Simulation summary

9R elemental lithium [R-3m] | WC (remark: doubtful: it includes the strain energy of another functional's geometry) | energy relative to the bcc structure -2.26 meV/atom
K (elemental potassium) [Fm-3m] | PET-MAD-S 1.6 (machine-learned potential) | energy relative to the bcc structure -0.22 meV/atom